Calculated properties

Compound  Case  Method  Remark  Result
the C54 TiSi2(001) / 6.8 Cl atoms per nm² / C54 TiSi2(001) junction  listed from the bottom up, close-packed rows parallel, with a the shortest axis and c the longest  DFT (PBEsol)  the same calculation in r2SCAN missed its lab check; an idealized interface; the parted faces rebuild; a lower structure may exist  work of separation (at the weakest cut) 0.49 J/m²
(110) bcc Mo/(111) fcc Cu junction incorporating 28.4 interfacial O atoms per nm² of contact area  listed from the bottom up, matched at 11:14 surface cells, strained by up to 1.7%, each crystal's close-packed rows turned from the last one's by 4°  RPBE  the same calculation in r2SCAN missed its lab check; an idealized interface; the parted faces rebuild; a small or negative work is unsure  work of separation (at the weakest cut) -0.15 J/m²
the Σ59 (553)[1-10] symmetric tilt grain boundary in fcc Cu  -  DFT (r2SCAN)  not checked against measurements  work of separation 2.60 J/m²
MnP-structured NiSi(010) on both sides of 7 B atoms per square nanometre  listed from the bottom up, close-packed rows parallel  DFT (r2SCAN)  this method missed its lab check; an idealized interface  work of separation (at the weakest cut) 3.43 J/m²